Crystal & Space group & System & Theory & Remark & Result \\
\hline
uncovered (111) face of platinum & - & C atom (in C9H15Pt; bonded to H, 2 C and Pt; one of 2 alike) of the adsorbed product of the step Pt(MeCp)Me3 → C9H15Pt* + H* (Pt(MeCp)Me3 dissociates at a C-H bond of the ring's methyl), 0.94 nm⁻² coverage & r2SCAN ΔSCF on r2SCAN+rVV10 geometries & its lab check passed, but had no case like this; the program warned about the relaxation's electronic state; the product may have lower forms & C 1s BE (vs. E$_{F}$, one-point calibration to experiment) 284.41 eV \\
reaction Ir(CH2CHCHCH2)(Cp)* → Ir(Cp)* + CH2CHCHCH2* on Ir(211) precovered with 7.7 NH per nm² & - & A = 1.82 nm² & harmonic transition-state theory on rev-vdW-DF2 & this method missed its lab check on clean surfaces' barriers; the barrier may be too high, as the path starts above the reactants' lowest state; may be too fast, as any rise to the separated fragments isn't counted & lg(k$_{fwd}$/s⁻¹) at 200 °C 9.7; lg(k$_{fwd}$/s⁻¹) at 300 °C 10.2; lg(k$_{fwd}$/s⁻¹) at 400 °C 10.6 \\
gas-phase reaction MoI$_{4}$ + HCOOH → Mo(HCOO)I$_{3}$ + HI & - & - & ωB97X-D3(BJ) & - & Δ$_{r}$S(298 K, 1 bar) -7.1 J/(mol K); ZPE contribution to the enthalpy of reaction -13.2 kJ mol⁻¹ \\
step RuCl4* → RuCl3* + Cl* on H-precovered CsCl-type RuSi(110) (Ru/Si termination, 12.3 H nm⁻²) & - & surface cell area 0.97 nm² & harmonic transition-state theory on RPBE//rev-vdW-DF2 & the surface itself rearranges; the layer rearranges into a higher form than its reference, and a lower one may exist; the saddle has no imaginary mode on a rigid slab; may be too fast, as any rise to the separated fragments isn't counted; the reactant is unbound in this method, so this means little & lg(k$_{fwd}$/s⁻¹) at 200 °C 13.0; lg(k$_{fwd}$/s⁻¹) at 300 °C 13.1; lg(k$_{fwd}$/s⁻¹) at 400 °C 13.1 \\
reaction Rh(EtCp)(cod)* → Rh(cyclo[CH2CH2CHCHCH2CHCHCH])(EtCp)* + H* on Rh(211) & - & cod: 1,5-cyclooctadiene & harmonic transition-state theory on optB88-vdW//rev-vdW-DF2 & the same calculation in rev-vdW-DF2 missed its lab check on barriers; an adsorbate's ring lies on the surface, and has nearly left its metal & lg(k$_{fwd}$/s⁻¹) at 200 °C 8.5; lg(k$_{fwd}$/s⁻¹) at 300 °C 9.3; lg(k$_{fwd}$/s⁻¹) at 400 °C 9.9; log10(k$_{rev}$/s⁻¹) at 300 °C, per site at unit coverages -0.8 \\
gaseous CoH2Cl & - & name: chlorodihydridocobalt & binary-encounter-Bethe (BEB) theory on Hartree-Fock orbitals with an ωB97M-V threshold & not checked against measurements; its ionization threshold is unsure; a ground state's spin is unsure; a species has a lower, rearranged form & total ionization cross section at an incident electron energy of 10 eV 0.0126 Å²; total ionization cross section at an incident electron energy of 12 eV 0.166 Å²; total ionization cross section at an incident electron energy of 15 eV 1.11 Å²; total ionization cross section at an incident electron energy of 20 eV 2.88 Å²; total ionization cross section at an incident electron energy of 30 eV 5.18 Å² \\
bare α-Al2O3(1-102) & - & ordered monolayer of the alcohol C10H5F17O (R-OH → RO* + H*, R = 1H,1H,2H,2H-perfluorodecyl, H* on a surface anion), 2.74 molecules per nm², 2 per cell & rev-vdW-DF2 & - & number of gauche defects in the chains 1 per cell; ⟨N$_{bonds}$⟩ (molecule–surface) 1.5 per molecule; average adsorbate–substrate bond length d(O–Al) 1.82 Å; bond distance between the adsorbate F and the surface Al 2.13 Å \\
ordered Ga$_{0.875}$Al$_{0.125}$As & F-43m & arsenic-site oxygen, ordered alloy, 16e site, 1Al+3Ga neighbours, mean bond 2.45 Å, μ$_{i}$ set to the pure elemental phases & rev-vdW-DF2 with HSE06 band edges & not checked against measurements & ΔH$_{f}$ (E$_{F}$ = E$_{VBM}$ + E$_{g}$/2) -1.21 eV; q minimizing the formation energy E$_{f}$(q) at E$_{F}$ = E$_{g}$/2 above the VBM 1 e \\
a single W adatom on Cu(100) with a quarter monolayer of N & - & - & transition-state theory on RPBE & not checked against measurements; the adatom is metastable, as it's lower once it enters or rearranges the surface; the added element's arrangement is assumed; the prefactor is assumed, and may be tenfold off & hopping rate per path in the easiest direction at 25 °C 1.2e-19 s⁻¹; hopping rate per path in the easiest direction at 100 °C 3.5e-13 s⁻¹; hopping rate per path in the easiest direction at 250 °C 9e-06 s⁻¹; hopping rate per path in the easiest direction at 400 °C 0.12 s⁻¹ \\
Ca-substituted rocksalt BaO (2 Ca_Ba per 16-f.u. cell) & - & one quasi-random cell, stress-free, space group Fmmm, pseudocubic axes a ≤ b ≤ c & PBEsol on r2SCAN+rVV10 geometries & this method missed its lab check; its symmetry isn't settled & ion-clamped dielectric constant in the a direction 4.26; high-frequency relative permittivity ε$_{∞}$ in the b direction 4.27; c-axis electronic dielectric constant 4.27 \\
monoclinic hafnium(IV) oxide & - & interstitial nitrogen complexed with hafnium-site tin, charge 0, spin 1/2, about C1 symmetry, nucleus: O with 4 Hf at 2.13 to 2.28 Å, 3.59 Å from the atom with the most spin & DD-PBE0 on HSE06 geometries & - & ¹⁷O A$_{iso}$ -4.39 MHz; anisotropic part b of the ¹⁷O hyperfine interaction (A∥ = a$_{iso}$ + 2b) -1.46 MHz; ¹⁷O C$_{Q}$ -1.09 MHz; Voronoi spin population of the atom 0.007 electrons \\
a free-standing (100) film of 6 cation layers cut from polar orthorhombic (Pca21) ZrO2 & - & polar axis c, 1×2 cell, bare, doped with 2 In for Zr and 1 O vacancy per 51 Å² cell, dopants in the middle layers & r2SCAN on r2SCAN+rVV10 geometries & not checked against measurements; the doped film is only metastable; includes a rearrangement of a face & In solution energy with bixbyite In$_{2}$O$_{3}$ as the In source and monoclinic ZrO$_{2}$ as the sink 0.837 eV per In; magnitude of the doping-induced change in the vacuum-level step 0.25 eV \\
reaction Ru(acac)3* → Ru(CH3C(O)CC(CH3)O)(acac)2* + H* on Al-terminated RuAl(100) precovered with 4.3 C2H5 per nm² & - & 1.61 nm² cell, acac: acetylacetonate & rev-vdW-DF2 & - & length of the breaking C-H bond in the transition state 1.66 Å; absolute value of the transition-state imaginary frequency, frozen slab 1310 1/cm; net charge on the adsorbate at the saddle point (Bader partitioning) -2.86 e; ΔZPE‡ (forward) -0.19 eV \\
Ni at the (11-24)[1-100] symmetric tilt grain boundary in hcp Ru & - & substituting for Ru, 1.55 solute atoms per nm² & r2SCAN + Landauer transport & this method missed its lab check on pure metals' clean boundaries; may not be converged & additional specific resistance due to the solute -0.003 fΩ m²; resistance-area product 0.740 fΩ m²; 1 − T̄ (T̄ = mean electron transmission probability) 56.6 %; areal Landauer conductance 0.7653 ×10¹⁵ S/m² \\
wurtzite gallium mononitride & - & gallium-site lithium complexed with gallium-site indium, charge -1, spin 1/2, about Cs symmetry, nucleus: Li with 4 N at 1.95 to 2.36 Å, part of the defect, 2.36 Å from the atom with the most spin & DD-PBE0 on HSE06 geometries & - & ⁷Li isotropic hyperfine coupling constant -7.07 MHz; anisotropic ⁷Li hyperfine constant b (A∥ = a + 2b) 2.55 MHz; quadrupole coupling constant χ(⁷Li) -0.37 MHz; Voronoi spin population of the atom 0.019 electrons \\
interstitial F at a high-Σ asymmetric grain boundary in bcc Mo (Σ75, (3 -4 0)/(2 -11 10), 52.2°) & - & number 92 of 129 candidate sites, most stable first, ranked by a machine-learned force field, solute areal density 0.67 nm⁻² & LAK + Landauer transport & the same calculation in r2SCAN missed its lab check on pure metals' clean boundaries & additional specific resistance due to the solute 0.086 fΩ m²; resistance-area product 1.08 fΩ m²; mean electron reflection probability for incidence from the (3 -4 0) grain 55.6 %; mean electron reflection probability for incidence from the (2 -11 10) grain 54.9 %; areal Landauer conductance 0.5089 ×10¹⁵ S/m² \\
amorphous Ga-Zn mixed oxide with a molar Ga-to-Zn ratio of 5:1 & - & O atom (bonded to 2 Ga and 1 Zn; 3.31 Å from the defect) at interstitial H (charge +1; as a hydroxyl; nearest metals Ga at 2.3 Å, Ga at 2.8 Å, Ga at 2.9 Å, Zn at 2.9 Å and Ga at 3.1 Å) & DFT-r2SCAN & not checked against measurements; a learned potential made the glass; without the cell's charged background, about 0.2 eV higher per unit of positive charge; with the core hole its sign may differ & initial-state oxygen 1s core-electron binding energy minus its mean value in the film without defects 0.23 eV; initial-state O 1s core-level binding energy shift relative to the same atom in the defect-free structure -0.06 eV \\
Ti(N(CH3)2)3Cp adsorbed on Si-terminated C54-TiSi2(111) precovered with 3.3 N(CH3)2 per nm² & - & A = 1.82 nm² & rev-vdW-DF2 & - & sum of net atomic Bader charges over the adsorbate -0.03 e; change in work function due to adsorption -0.03 eV; highest unscaled harmonic adsorbate frequency ω$_{max}$ 3149 1/cm \\
NH$_{3}$* + Br* -> NH$_{2}$* + HBr* on Mo/Si-terminated tetragonal MoSi$_{2}$ (110) & - & - & harmonic transition-state theory on rev-vdW-DF2 & this method missed its lab check on barriers & log10 of the forward reaction rate per site in s⁻¹ at unit coverages and 200 °C -3.9; log10 of the forward reaction rate per site in s⁻¹ at unit coverages and 300 °C -1.2; log10 of the forward reaction rate per site in s⁻¹ at unit coverages and 400 °C 0.7; log10(k$_{rev}$/s⁻¹) at 300 °C, per site at unit coverages 10.0 \\
the transition state of the gas-phase protolysis NbCl5 + CH3SH → Nb(CH3S)Cl4 + HCl & - & singlet path & ωB97X-D3(BJ) & - & r_H–Cl (forming bond) 1.46 Å; Mayer's bond order for the nascent hydrogen-chlorine bond 0.57 \\
pristine InP(110) & - & O atom (bonded to P of the surface; accepting an H bond from O) of reacted H2O2 (split into O (on P) and H2O (on In)), 0.68 nm⁻² coverage & r2SCAN+rVV10 & other products may be lower & O(adsorbate)-P(surface) bond distance 1.54 Å; H-bond distance as acceptor, measured to the H on the donor O 1.55 Å; vertical position with respect to the top non-H surface atom prior to adsorption 0.9 Å \\
monoclinic gallium sesquioxide & - & oxygen-site bromine, O position with three nearest neighbors, two of them octahedral Ga, defect charge +1, 1E20 defects/cc, scattering by mobile carriers not included & r2SCAN + T-matrix and Boltzmann transport & this method missed its lab check on dopants that give free carriers; the defect's scattering is probably a little low & mean defect-induced phonon scattering rate at 1.5 THz 2.8 ns⁻¹; mean defect-induced phonon scattering rate at 2 THz 19 ns⁻¹; mean defect-induced phonon scattering rate at 3 THz 46 ns⁻¹; mean defect-induced phonon scattering rate at 4 THz 95 ns⁻¹; mean defect-induced phonon scattering rate at 6 THz 100 ns⁻¹ \\
gas-phase ligand exchange Sc(N(CH3)2)3 + Zn(C2H5)2 → Sc(N(CH3)2)2(C2H5) + Zn(N(CH3)2)(C2H5) & - & - & collision-limit rate theory on ωB97M-V//ωB97X-D3(BJ) & not checked against measurements; no saddle was found, and the real rate may be far lower & log₁₀ of the upper-bound fraction of reactive collisions at 100 °C (infinite-pressure limit) -9.4; log₁₀ of the upper-bound fraction of reactive collisions at 200 °C (infinite-pressure limit) -7.2; log₁₀ of the upper-bound fraction of reactive collisions at 300 °C (infinite-pressure limit) -5.7; log₁₀ of the upper-bound fraction of reactive collisions at 400 °C (infinite-pressure limit) -4.7 \\
C diffusion along the coincidence interface of Mo(110) with N-terminated wurtzite AlN(000-1) & - & matched at 6:5 surface cells, rotated by 19.5°, AlN strained by 1.4% and -0.6% & RPBE & the same calculation in r2SCAN missed its lab check; an idealized interface; some host atoms leave their sites in the lowest form & Arrhenius activation energy for diffusion along [-111], including any point-defect formation term 1.86 eV; Arrhenius activation energy for diffusion along [1-12], including any point-defect formation term 1.86 eV; activation energy in the easiest direction minus the bulk value 0.62 eV; difference between grain-boundary and bulk activation energies plus segregation energy (lowest-barrier direction) -0.56 eV \\
clean Si(001)-2×1, with its top layer of As & - & neutral In atom on Si's site, 2.36 nm² cell & r2SCAN+rVV10 & - & avg. In-host bond length (In in atomic layer 2) 2.62 Å; mean host–In bond length for substitutional In in the third atomic layer between the dimer rows 2.58 Å; mean In–host bond length at a layer-4 site between the dimer rows 2.56 Å; mean In–host bond length in the fourth atomic layer (under a dimer row) 2.51 Å; d$_{avg}$ of the In–host bonds with In in atomic layer 6 2.54 Å; mean indium–host bond length in the ninth atomic layer 2.53 Å \\
antipolar orthorhombic (Pbca) Hf0.75Zr0.25O2 with uncompensated vacancies on 6.25% of the O sites & - & stress-free, one quasi-random Hf24Zr8O60 cell & DFT-r2SCAN & not checked against measurements & energy relative to the polar orthorhombic Pca2_1 phase -16.0 meV per formula unit \\
glassy Zn$_{2}$SiO$_{4}$ & - & reaction Si-O + H2 → Si-H + H-O of one molecule with one Si-O bond, at a representative 1.61 Å Si–O bond, with the attacked Si coordinated by 4 O, and the leaving O by 1 Si and 2 Zn at 118° and 148° to that bond & PBE0-D3(BJ) on r2SCAN+rVV10 geometries & a learned potential made the glass; reducing the cations instead may be far more favourable; the attacked bond doesn't fully break & calculated product-state energy gap of the cell at the Gamma point 4.94 eV \\
bare monoclinic ZrO2(-111) & - & surface Zr atom (bonded to 6 O, and to P of the adsorbate; 1.1 Å below the adsorbate-free surface's top heavy atom) beside intact adsorbed PH3, coverage 0.75 per nm² & r2SCAN ΔSCF on r2SCAN+rVV10 geometries & its lab check passed, but had no case like this; less sure for a transition metal in a compound & XPS chemical shift of Zr 3d5/2 from the substrate component 0.12 eV; ΔBE_initial(Zr 3d5/2) vs. substrate peak 0.13 eV; final-state contribution to the Zr 3d5/2 core-level shift relative to the substrate peak -0.01 eV \\
rutile (titanium(IV) oxide) & - & oxygen-site fluorine complexed with titanium-site aluminum, charge -1, spin 1/2, about C1 symmetry, nucleus: O with 3 Ti at 1.88 to 2.03 Å, 2.03 Å from the atom with the most spin, mean of 2 alike & PBEsol on HSE06 geometries & - & ¹⁷O A$_{iso}$ 3.75 MHz; anisotropic part b of the ¹⁷O hyperfine interaction (A∥ = a$_{iso}$ + 2b) -1.72 MHz; ¹⁷O C$_{Q}$ 0.97 MHz; Voronoi spin population of the atom 0.010 electrons \\
ordered AlSb$_{0.5}$As$_{0.5}$ & P-4m2 & aluminum-site tantalum, ordered phase of the alloy & r2SCAN+rVV10 with HSE06 band edges & spin-orbit coupling matters here, and is left out; less sure for a partly filled d or f shell; a charge may not be stable & transition level ε(2+/+) measured from the VBM 0.21 eV; transition level ε(2+/+) measured down from the CBM 1.12 eV \\
A-type lanthanum sesquioxide & - & lanthanum-site copper, charge -1, spin 1/2, about Cs symmetry, nucleus: Cu with 4 O at 1.93 to 2.12 Å and 2 La at 3.20 Å, part of the defect and with the most spin & DD-PBE0 on HSE06 geometries & transition-metal guests' couplings missed their lab check; the orbital term is left out, and may be large & anisotropic part (A∥ − A$_{iso}$)/2 of the ⁶³Cu hyperfine interaction -258 MHz \\
HF-mediated splitting of the Hf–O bond in the HfF$_{3}$-OSi(OH)$_{3}$ cluster model of hafnium silicate in aqueous media & - & 3 additional explicit water molecules, 1 M etchant, pathway in which the metal first binds the incoming group & PBE0-D3(BJ)/SMD//B3LYP-D4 & this method missed its lab check; the change with temperature is unreliable; the metal has fewer neighbors than in many solids, so may react far more easily than its film; the metal may hold too few waters; ωB97M-V's barriers on metals are below measured ones; forms with a further bridge, which can be much lower, were left out & log10 of the pseudo-first-order Eyring rate constant per bond in s⁻¹ at 80 °C and 1 mol/L etchant 7.4 \\